Calculated properties

formula, space group, system, lab value, method, remark, result
SnGeSc2Sb2S8, C222, "+4.5% biaxial strain in the (001) plane, other dimensions held", -, GGA-PBEsol, -, directional harmonic mean hole mass ⟨1/m_h*⟩⁻¹ 0.115 m_0; E_strained − E_unstrained 34.35 meV atom⁻¹; mean biaxial stress (tension positive) 5.104 GPa
perovskite SrSnO3, "Pnma, No. 62", -, -, PBE+D3, -, directional harmonic mean hole mass ⟨1/m_h*⟩⁻¹ 2.027 m_0
hexagonal WMoS4, "P-6m2, No. 187", +1.8% shear strain between [1-100] and [0001], -, LDA, -, directional harmonic mean hole mass ⟨1/m_h*⟩⁻¹ 0.686 m_0; E_strained − E_unstrained 0.365 meV atom⁻¹; tangential stress 0.369 GPa
trigonal GaAl2N3, "P3m1, No. 156", "+1.5% biaxial strain in the (10-10) plane, other dimensions held", -, PBE+D3(BJ), doubtful, directional harmonic mean hole mass ⟨1/m_h*⟩⁻¹ 0.553 m_0
anatase TiO2, "I4_1/amd, No. 141", -, hole mass = 0.8 m_e (anatase), RPBE, -, directional harmonic mean hole mass ⟨1/m_h*⟩⁻¹ 1.508 m_0
tetragonal PbTi2SnO6, "P4mm, No. 99", -0.75% biaxial strain in the (110) plane, -, r²SCAN, -, directional harmonic mean hole mass ⟨1/m_h*⟩⁻¹ 0.503 m_0; E_strained − E_unstrained 0.800 meV atom⁻¹; mean biaxial stress (tension positive) -1.029 GPa
hexagonal B2NP, "P-6m2, No. 187", at 1.5 GPa, -, rSCAN, -, directional harmonic mean hole mass ⟨1/m_h*⟩⁻¹ 0.118 m_0
WSeTe, -, two-dimensional structure, -, GGA-PBE, -, directional harmonic mean hole mass ⟨1/m_h*⟩⁻¹ 0.526 m_0
tetragonal ZrOS, "P4/nmm, No. 129", +1.5% biaxial strain in the (001) plane, -, GGA-PBEsol, -, directional harmonic mean hole mass ⟨1/m_h*⟩⁻¹ 0.455 m_0
SnSSe, -, "sheet, -1.2% uniaxial strain along a shortest lattice vector", -, GGA-PBEsol, -, directional harmonic mean hole mass ⟨1/m_h*⟩⁻¹ 0.333 m_0; E_strained − E_unstrained 1.250 meV atom⁻¹; uniaxial membrane stress (negative in compression) -0.817 N/m
ScIn2GaO6, R3, -, -, GGA-PBEsol, doubtful, directional harmonic mean hole mass ⟨1/m_h*⟩⁻¹ 1.624 m_0
monoclinic YSc6InN8, "C2/m, No. 12", "+2.4% uniaxial strain along [001], other dimensions held", -, GGA-PBE, -, directional harmonic mean hole mass ⟨1/m_h*⟩⁻¹ 0.397 m_0; E_strained − E_unstrained 6.470 meV atom⁻¹; applied uniaxial stress (σ > 0 for tension) 7.017 GPa
monoclinic Bi4PO4I, "C2/m, No. 12", +2% biaxial strain in the (010) plane, -, GGA-PBEsol, doubtful, directional harmonic mean hole mass ⟨1/m_h*⟩⁻¹ 0.230 m_0
B-V2O5, C2/c, -, -, GGA-PBEsol, -, directional harmonic mean hole mass ⟨1/m_h*⟩⁻¹ 1.849 m_0
HfSi2O6, C222, -, -, GGA-PBEsol, doubtful, directional harmonic mean hole mass ⟨1/m_h*⟩⁻¹ 1.971 m_0
rhombohedral InBiC3N6, "R3c, No. 161", -, -, r²SCAN, -, directional harmonic mean hole mass ⟨1/m_h*⟩⁻¹ 2.444 m_0
Al3As2Sb, P3m1, -, -, r²SCAN, -, directional harmonic mean hole mass ⟨1/m_h*⟩⁻¹ 0.257 m_0
orthorhombic MgGeN2, "Pna2_1, No. 33", -0.75% biaxial strain in the (001) plane, -, GGA-PBE, -, directional harmonic mean hole mass ⟨1/m_h*⟩⁻¹ 0.598 m_0; E_strained − E_unstrained 1.489 meV atom⁻¹; mean biaxial stress (tension positive) -2.505 GPa
orthorhombic GaAlPSb, "Pmm2, No. 25", -, -, PBE+D3(BJ), doubtful: the gap is so narrow that the bands may be inverted, directional harmonic mean hole mass ⟨1/m_h*⟩⁻¹ 0.135 m_0
BiSb3Se3Te3, -, two-dimensional structure, -, GGA-PBEsol, -, directional harmonic mean hole mass ⟨1/m_h*⟩⁻¹ 0.448 m_0
trigonal CaMg2PBi, "P3m1, No. 156", -, -, WC, -, directional harmonic mean hole mass ⟨1/m_h*⟩⁻¹ 0.205 m_0
trigonal Hf2TiO6, "P-3m1, No. 164", -, -, GGA-PBE, -, directional harmonic mean hole mass ⟨1/m_h*⟩⁻¹ 0.728 m_0
orthorhombic SrPbZr2O6, "Pmm2, No. 25", -, -, GGA-PBE, doubtful, directional harmonic mean hole mass ⟨1/m_h*⟩⁻¹ 1.914 m_0
demicheleite-(Br) (BiSBr), -, +0.75% uniaxial strain along [010], -, LDA, -, directional harmonic mean hole mass ⟨1/m_h*⟩⁻¹ 0.608 m_0; E_strained − E_unstrained 0.218 meV atom⁻¹; applied uniaxial stress (σ > 0 for tension) 0.358 GPa
orthorhombic PbSnO2, "Cmc2_1, No. 36", at 1.5 GPa, -, LDA, -, directional harmonic mean hole mass ⟨1/m_h*⟩⁻¹ 1.484 m_0
cubic AgTaO3, "Pm-3m, No. 221", +1.5% biaxial strain in the (001) plane, -, LDA, doubtful, directional harmonic mean hole mass ⟨1/m_h*⟩⁻¹ 1.570 m_0
tetragonal PbTiO3, -, -, -, GLLB-SC, -, directional harmonic mean hole mass ⟨1/m_h*⟩⁻¹ 0.724 m_0
orthorhombic SrPbTiSnO6, "Pmmm, No. 47", -, -, LDA+U, -, directional harmonic mean hole mass ⟨1/m_h*⟩⁻¹ 0.589 m_0
trigonal SnGeS4, "P-3m1, No. 164", +3.38% shear strain between [11-20] and [0001], -, vdW-DF-cx, -, directional harmonic mean hole mass ⟨1/m_h*⟩⁻¹ 0.598 m_0; E_strained − E_unstrained 1.107 meV atom⁻¹; tangential stress 0.505 GPa
GeSi3O8, C2/m, +2% biaxial strain in the (010) plane, -, r²SCAN, -, directional harmonic mean hole mass ⟨1/m_h*⟩⁻¹ 1.342 m_0; mean biaxial stress (tension positive) 9.078 GPa
monoclinic Na6SiWO8, "P2, No. 3", +1% biaxial strain in the (100) plane, -, r²SCAN, doubtful, directional harmonic mean hole mass ⟨1/m_h*⟩⁻¹ 3.211 m_0
cubic HfNF, "F-43m, No. 216", -, -, vdW-DF-C09, doubtful, directional harmonic mean hole mass ⟨1/m_h*⟩⁻¹ 1.305 m_0